When Np2O2Cl5 in C2/m, #12 is calculated with r²SCAN+U, the average Bader volume of Np is 16.9 Å^3, the average Bader volume of O is 16.4 Å^3 and the average Bader volume of Cl is 30.7 Å^3.
When V5Mo5Cr2 in C2/m is calculated with DFT-r2SCAN, the average Bader volume of V is 11.2 Å^3, the average Bader volume of Mo is 17.1 Å^3 and the average Bader volume of Cr is 12.9 Å^3.
We ran DFT-r2SCAN on Ta2NbPt8 in C2/m, #12 and found that its average Bader volume of Ta is 11.8 Å^3, its average Bader volume of Nb is 11.8 Å^3 and its average Bader volume of Pt is 17.4 Å^3.
We ran DFT-r2SCAN on Ba2PtSn in P21/m, #11 and found that its average Bader volume of Ba is 31.6 Å^3, its average Bader volume of Pt is 37.8 Å^3 and its average Bader volume of Sn is 40.9 Å^3.